First-principles data

Formula; Symmetry; Case; Theory; Result
SrZrTeO6; P312; at 3 GPa; DD-r²SCANH; computed energy band gap 6.04 eV
anti-CdI2-type Ti2O; -; +1% uniaxial strain along [0001], other dimensions held; DFT (PBEsol); "N(E) within ~0.2 eV of E_F 0.372 states/eV per atom; ⟨v_F⟩ 3.681 10⁵ m/s; strain energy E_s 1.246 meV/atom; uniaxial stress (+ tensile, − compressive) 3.562 GPa"